rhombohedral La₃InCu₄O₈ [R-3m]
functional: GGA-PBEsol
formation energy: -2.02 eV per atom

monoclinic Cd₂BeZnS₂Se₂ [Pm]
functional: GGA-PBEsol
average volume per atom: 21.9 Å^3/atom

rhombohedral Pb₂AsI [R-3m]
functional: HSEsol
theoretical band gap: 0.00 eV

B2 iron monosilicide, +3% (001) biaxial strain
functional: TPSS
remark: doubtful
Fermi-surface average of v_F: 1.734 10⁵ m/s

orthorhombic In₄PAsSb₂ [Pmm2]
functional: r2SCAN meta-GGA
lowest zone-center optical phonon frequency (negative if imaginary): 37.01 1/cm
direction-averaged lattice contribution to the thermal conductivity at 300 K: 10.53 W/mK
Tr(κ_L)/3 at 300 K with zero isotopic mass variance: 10.57 W/mK

LaYO4 [Cm]
functional: GGA-PBEsol
remark: without LO-TO splitting
highest phonon wavenumber at q = 0 (without LO–TO splitting): 840 1/cm

tetragonal CaLa₂Ga₃ [P4/mmm], uniaxial [001] strain of +2.4%, laterally clamped
functional: DFT-LDA
density of states within about 0.2 eV of the Fermi energy: 0.819 states/eV per atom

monoclinic Zr₂Co₂NiIr [C2/m]
functional: GGA-PBEsol
Debye temperature from elastic constants: 422.8 K